{"compound": "a-SiO2 surface, OH coverage 4.1 nm⁻²", "system": "reaction O-H* + O-Ru(C5H5)* → (O)2Ru* + CpH (later ligand exchange; following O-H* + RuCp2 → O-Ru(C5H5)* + CpH; the grafted Ru is bonded to one O and one OH of the surface), 1.45 nm² cell", "method": "HSE06-D3(BJ)//r2SCAN+rVV10", "remark": "not checked against measurements; may be largely strain; one patch of a glass that a learned potential made", "reaction energy (to the separated products) [eV]": 3.63, "reaction energy (to the adsorbed products, before desorption) [eV]": 0.97, "desorption energy of the gaseous product [eV]": 2.67}
{"compound": "the reaction CH3CH2OH* + Br* → CH3CH2O* + HBr* on Mo(110)", "method": "r2SCAN+rVV10//rev-vdW-DF2", "remark": "not checked against measurements", "reaction energy (each species adsorbed separately) [eV]": 1.06}
{"compound": "reaction Ir(CH2CHCHCH2)(Cp)* + O* → Ir(cyclo[CCHCHCHCH])(CH2CHCHCH2)* + OH* on Ir(111)", "method": "rev-vdW-DF2", "remark": "this method puts whole depositions too far uphill", "reaction energy (each species adsorbed separately) [eV]": -2.87}
{"compound": "the reaction Al(CH3CH(CH2)CH3)3Cl* → Al(CH3CH(CH2)CH3)2Cl* + CH3CH(CH2)CH3* on Al/Co-terminated CoAl(110)", "method": "rev-vdW-DF2", "remark": "this method puts whole depositions too far uphill", "reaction energy (each species adsorbed separately) [eV]": -1.08}
{"compound": "reaction Ti(Cp)* → Ti(cyclo[CCHCHCHCH])* + H* on Al-terminated γ-TiAl(110)", "method": "r2SCAN+rVV10//rev-vdW-DF2", "remark": "this method puts whole depositions too far uphill; the energy of spin polarization is rev-vdW-DF2's; the slab's lower magnetic state isn't used", "reaction energy (each species adsorbed separately) [eV]": 0.26}
{"compound": "bare W(110) surface", "system": "reaction SiH3(NSi2H6) → SiH3* + NSi2H6*, 1.13 nm² cell", "method": "optB88-vdW//r2SCAN+rVV10", "remark": "not checked against measurements; other bonds change too", "reaction energy (from the separated reactants to the adsorbed products) [eV]": -4.98}
{"compound": "surface reaction Sc(CH3)Br2_ads → ScBr2_ads + CH3_ads at the Al/Sc-terminated (111) surface of Al3Sc", "method": "rev-vdW-DF2", "remark": "this method puts whole depositions too far uphill", "reaction energy (each species adsorbed separately) [eV]": 0.13}
{"compound": "elementary step Ru(PF3)2* + * → Ru(PF3)* + PF3* on Ru(0001)", "method": "r2SCAN+rVV10//rev-vdW-DF2", "remark": "this method puts whole depositions too far uphill; a bond is so stretched that an adsorbate may be little more than its pieces; a ligand is bound by another atom than usual", "reaction energy (each species adsorbed separately) [eV]": -0.61}